formula  symmetry  theory  remark  theoretical lowest unoccupied minus highest occupied band energy on the Brillouin-zone sampling grid (can exceed the band gap, 0 if smaller than 0.1 eV) [eV]
Li5Sn2Ni5O12  C2, No. 5  r²SCAN  -  0.21
CsFePO4  Pna2_1, No. 33  PBE+U  -  3.34
CuNi2O4  Fd-3m, No. 227  r²SCAN  -  0.00
BaErNi2O5  P4/mmm, No. 123  PBE+U  4f levels left out  0.00
Rb2EuZn7  Cmcm, No. 63  PBE+U  -  0.00
Li8MgCo4Hg3  P-42m  GGA-PBE  -  0.00
K2CrTa5O15  Cmmm  r²SCAN  -  0.46
AgFe2Al3O8  R3m, No. 160  r²SCAN  -  0.30
Ba3VP3  P2_1/c, No. 14  GGA-PBE  -  0.00
Co2NiAs2O8  P2_1/c, No. 14  r²SCAN  -  1.61
Er2Fe3Ge5  Ibam, No. 72  GGA-PBE  4f levels left out  0.00
Na14MnNiO9  P3, No. 143  r²SCAN  -  0.78